Simulation summary

Q: What does r2SCAN+rVV10 give for the etch step (*Si)(*SiH)SiF2 + F(g) → (*SiH)SiF3 + *Si• (F• breaking the Si-Si back bond; once the site has reacted with 1 HF) on (110) surface of silicon with one H atop every top-layer Si atom (1.25 nm² cell) (remark: this method missed its lab check on barriers; no saddle was found; semilocal DFT tends to lower or remove radicals' barriers)?
A: The activation energy from the initial state is 0.00 eV.

Task: estimate the r2SCAN+rVV10 result for the etch step (*Ge)2GeCl2 + HCl(g) → (*Ge)GeCl3 + *GeH (HCl breaking the Ge-Ge back bond; once the site has reacted with 1 HCl) on Cl-terminated Ge(100)-(2×1), one Cl per dimer atom (1.28 nm² cell) (remark: this method missed its lab check on barriers; includes the strain of a crowded layer).
Answer: energy barrier from the adsorbed state 1.49 eV, transition state energy with respect to the separated reactants 1.30 eV, E$_{a}$,rev 1.49 eV and highest overall barrier between any state and a later state on the energy profile 1.49 eV